W4Mo4Cr(001) slab in Fmmm, 13.2 Å film by DFT (r2SCAN) → density of states within about 0.2 eV of the Fermi level 0.714 states/eV per atom
Hf2NiP(010) slab in P21/m, 5.3 Å film by DFT (r2SCAN) → density of states within about 0.2 eV of the Fermi level 0.994 states/eV per atom
LaPdAuSn2 in P4/nmm, (100) surface, 4.6 Å film by DFT (PBEsol) → density of states within about 0.2 eV of the Fermi level 0.805 states/eV per atom
NaCl-type yttrium monosulphide by r2SCAN+SOC → density of states within about 0.2 eV of the Fermi level 0.439 states/eV per atom, mean Fermi velocity 9.020 10⁵ m/s